First-principles data

When the clean AlN(10-10) surface after uptake of 19.4 F atoms/nm² (0.93 nm² slab cell) is calculated with r²SCAN+rVV10 (remark: a rebuilt layer, which a real surface needn't reach; from a provisional projection), the mean ICOHP per F-Al bond, added F with 2 Al neighbors is -5.02 eV and the mean BO(F–Al) by ICOBI, added F bonded to 2 Al is 0.37.
When fluorinated α-Al2O3(0001), with 15.3 bridging F per nm², after replacing 0.7 O per nm² by 2 F each (1.37 nm² slab cell) is calculated with r²SCAN+rVV10 (remark: a rebuilt layer, which a real surface needn't reach; from a provisional projection), the mean F–Al pair ICOHP for added F located more than 0.6 Å below the topmost of its 3 bonded Al is -3.80 eV and the F–Al bond order ⟨ICOBI⟩ for added F with 3-fold Al coordination and at least one bonded Al more than 0.6 Å above it is 0.27.